r2SCAN run on RbLaGeSe4 (space group P21) finished: bandgap (r2SCAN, SOC not included) = 2.03 eV
r2SCAN run on trigonal MgAl₂O₄ (magnesium aluminium oxide) (space group P3m1) finished: bandgap (r2SCAN, SOC not included) = 5.68 eV
r2SCAN run on monoclinic sodium aluminum selenide (Na₂Al₂Se₃) (space group C2/m) finished: bandgap (r2SCAN, SOC not included) = 2.24 eV
r2SCAN run on orthorhombic calcium hafnium nitride (Ca₇HfN₆) (space group Ibam) finished: bandgap (r2SCAN, SOC not included) = 1.58 eV
r2SCAN run on MgIn4S7 (space group P-3m1) finished: bandgap (r2SCAN, SOC not included) = 1.23 eV
r2SCAN run on BaInF5 (space group P21/c) finished: bandgap (r2SCAN, SOC not included) = 5.84 eV
r2SCAN run on monoclinic Ag₂CdSnSeS₃ (space group Cm) finished: bandgap (r2SCAN, SOC not included) = 0.52 eV
r2SCAN run on orthorhombic potassium cadmium zinc arsenide (K₂CdZnAs₂) (space group Ibam) finished: bandgap (r2SCAN, SOC not included) = 0.69 eV
r2SCAN run on triclinic Zn₂P₂O₇ (dizinc pyrophosphate) (space group P-1) finished: bandgap (r2SCAN, SOC not included) = 4.64 eV
r2SCAN run on orthorhombic Al₂GeO₅ (space group Cmcm) finished: bandgap (r2SCAN, SOC not included) = 4.88 eV
r2SCAN run on monoclinic C₁₅H₇N₃S₂ (space group P2₁/m) finished: bandgap (r2SCAN, SOC not included) = 1.91 eV
r2SCAN run on monoclinic RbGeBrF₂ (space group P2₁/m) finished: bandgap (r2SCAN, SOC not included) = 4.09 eV